{"compound": "gas-phase dissociation NEt → C2H5 + N", "system": "parent molecule: ethylnitrene", "method": "CCSD(T)//ωB97X-D3(BJ)", "remark": "not checked against measurements", "bond dissociation energy at 0 K [eV]": 2.99}